Computed values

Within vdW-DF3-opt1, monoclinic ZnMg3Cd2S6 (Pm, no. 6) (remark: doubtful: it includes the strain energy of another functional's geometry) is found to have an enthalpy of mixing ΔH_mix from the R3m end members CdZn2S3 and CdMg2S3 of 4.549 meV per atom.